| Compound | Space group | Case | Theory | Remark | Substitution energy [eV] |
|---|---|---|---|---|---|
| C15 CaNi2 | Fd-3m | Cd substituting for Ca, 1 in 8 | GGA-PBEsol | - | 0.07 |
| V2HfMoO8 | #65 | Ni on the vanadium site (Ni_V), substituted fraction x = 1/4 | GGA-PBE | doubtful | 3.94 |
| rock salt ScN | #225 | Hf on the Sc site (Hf_Sc), substituted fraction x = 1/16 | PET-OMat-S (machine-learned potential) | - | -0.63 |
| Sr3CdIrO6 | #167 | Ga on the Ir site (Ga_Ir), substituted fraction x = 1/4 | r²SCAN | doubtful: it includes the strain energy of another functional's geometry | -2.81 |
| Hf3Nb5N8 | #25 | O on the N site (O_N) (site 2 of 4), substituted fraction x = 1/16 | MACE-MPA-0 (machine-learned potential) | - | -0.82 |
| ordered LiCl0.75Br0.25 | #65 | S on the Cl site (S_Cl) (site 2 of 2), substituted fraction x = 1/12 | GGA-PBE | - | 3.13 |
| rock salt PbTe | - | Se on the Te site (Se_Te), substituted fraction x = 1/16 | GGA-PBE | - | -0.17 |
| InGa2N3 | #156 | Sn on the In site (Sn_In) (site 1 of 2), substituted fraction x = 1/6 | r²SCAN | doubtful: it includes the strain energy of another functional's geometry | 0.65 |
| cubic K2PtBr6 | - | S on the Br site (S_Br), substituted fraction x = 1/24 | revTPSS | doubtful: it includes the strain energy of another functional's geometry | 1.94 |
| CdZn2S3 | P3m1 | Sb substituting for Cd, 1 in 4 | MACE-MPA-0 (machine-learned potential) | - | 2.08 |
| HfZrSi2O8 | #119 | In on the Si site (In_Si) (site 2 of 2), substituted fraction x = 1/8 | GGA-PBE | - | 7.93 |
| MoSeTe | P-6m2 | As substituting for Se, 1 in 8 | PBE+D3(BJ) | - | 1.11 |
| TaWS3Te | #156 | Cr on the W site (Cr_W), substituted fraction x = 1/4 | PET-OMat-S (machine-learned potential) | doubtful: it includes the strain energy of another functional's geometry | 0.27 |
| ordered Sn0.2Si0.8C | #119 | N on the C site (N_C) (site 1 of 3), substituted fraction x = 1/25 | GGA-PBE | doubtful | -0.37 |
| HfZrN2 | P-1 | Sc substituting for Zr, 1 in 8 | PET-OMat-S (machine-learned potential) | - | -0.64 |
| Cd2ZnTe3 | I-4m2 | Mn substituting for Zn, 1 in 5 | GGA-PBE | doubtful | 0.40 |
| MgSb2O6 | P42/mnm | Cl substituting for O (site 1 of 2), 1 in 24 | GGA-PBE | doubtful: it includes the strain energy of another functional's geometry | 2.79 |
| ordered In0.5Al0.5Sb | #25 | Zn on the In site (Zn_In), substituted fraction x = 1/8 | GGA-PBE | doubtful | -0.09 |
| ordered Ge0.75Si0.25 | #156 | B on the Si site (B_Si) (site 1 of 2), substituted fraction x = 1/8 | GGA-PBEsol | doubtful: it includes the strain energy of another functional's geometry | 0.91 |
| Cd3ZnS2Se2 | #156 | Ag on the Zn site (Ag_Zn), substituted fraction x = 1/4 | GGA-PBEsol | - | 1.69 |
| Cd2Zn2Se3Te | #25 | Sb on the Se site (Sb_Se) (site 2 of 2), substituted fraction x = 1/12 | GGA-PBE | - | 2.18 |
| ordered Ge0.4Si0.6 | #2 | Al on the Si site (Al_Si) (next to 3 Ge and 1 Si), substituted fraction x = 1/18 | GGA-PBE | doubtful: it includes the strain energy of another functional's geometry | 0.36 |
| ordered GaP0.4As0.6 | #160 | Bi on the As site (Bi_As) (site 2 of 3), substituted fraction x = 1/12 | r²SCAN+D3(BJ)-ATM | doubtful: it includes the strain energy of another functional's geometry | 1.62 |
| CaNiZnP2 | #119 | Ag on the Ni site (Ag_Ni), substituted fraction x = 1/5 | PET-OMat-S (machine-learned potential) | - | 0.99 |